First-principles data

Compound, Symmetry, System, Theory, Remark, Lowest plasmon energy for the most conductive or the average polarisation [eV]
Li₂Hg₂In, I4mm, "wavelength: 250, thickness: 10", "PBE, for the best-conducting or the mean polarisation", -, 9.74
Na₂InPb, P4/mmm, -, "r²SCAN+rVV10, for the best-conducting or the mean polarisation", -, 10.64
YMg₂Ru₂, I4/mmm, "wavelength: 633, thickness: 10", "PBEsol, for the best-conducting or the mean polarisation", -, 11.12
TaMoS4, Pmma, -, "r²SCAN, for the best-conducting or the mean polarisation", -, 0.91
Li4SnSb3, P4/mmm, -, "r²SCAN+rVV10, for the best-conducting or the mean polarisation", -, 14.33
epsilon1-tricopper germanide, -, "wavelength: 633, thickness: 10", "PBE, for the best-conducting or the mean polarisation", -, 16.31
AuSnSb, P63/mmc, -, "r²SCAN, for the best-conducting or the mean polarisation", -, 14.19
Ti2NbAu, P42/mmc, -, "r²SCAN+rVV10, for the best-conducting or the mean polarisation", -, 14.83
Ca₂NiIrN₂, I4/mmm, -, "r²SCAN+rVV10, for the best-conducting or the mean polarisation", -, 11.72
LiAlGe, P4/nmm, "wavelength: 250, thickness: 10", "PBEsol, for the best-conducting or the mean polarisation", above a zero of ε1 at 0.64 eV that is too damped to count, 14.15
YThSe₂, R3̄m, "wavelength: 633, thickness: 10", "PBEsol, for the best-conducting or the mean polarisation", -, 15.02
PdCu₄Al₂, I4/mmm, "wavelength: 800, thickness: 10", "PBEsol, for the best-conducting or the mean polarisation", above a zero of ε1 at 4.67 eV that is too damped to count, 16.09
IrBe₂Al, Fm3̄m, -, "r²SCAN, for the best-conducting or the mean polarisation", above a zero of ε1 at 2.35 eV that is too damped to count, 22.76
C14 Laves phase Na2Ba, P63/mmc, "wavelength: 633, thickness: 10", "r²SCAN, for the best-conducting or the mean polarisation", -, 6.23
Mg₂AuSn₂, P4̄m2, "wavelength: 633, thickness: 10", "PBEsol, for the best-conducting or the mean polarisation", -, 12.01
BaPtIn₂, Cmcm, -, "r²SCAN, for the best-conducting or the mean polarisation", -, 10.32
BaPt₂In₂, I4/mmm, -, "r²SCAN+rVV10, for the best-conducting or the mean polarisation", above a zero of ε1 at 2.25 eV that is too damped to count, 11.23
Rb2Zr5Se6S2, P-3m1, -, "r²SCAN, for the best-conducting or the mean polarisation", above a zero of ε1 at 1.76 eV that is too damped to count, 15.11
Li₃Ge, R3̄m, -, "r²SCAN, for the best-conducting or the mean polarisation", above a zero of ε1 at 1.47 eV that is too damped to count, 13.16
CaGe₄Sb₃Te₂, R3̄m, -, "r²SCAN, for the best-conducting or the mean polarisation", above a zero of ε1 at 1.38 eV that is too damped to count, 16.58
Li₁₂Zn₃Al₃Sn₂, R3m, -, "r²SCAN, for the best-conducting or the mean polarisation", above a zero of ε1 at 1.88 eV that is too damped to count, 12.52
CaCuGa, Pnma, -, "r²SCAN+rVV10, for the best-conducting or the mean polarisation", -, 12.70
MgCuIn, P6̄2m, -, "r²SCAN, for the best-conducting or the mean polarisation", -, 12.11
Ni₃Be₂Si₄, P3̄m1, -, "r²SCAN, for the best-conducting or the mean polarisation", -, 2.27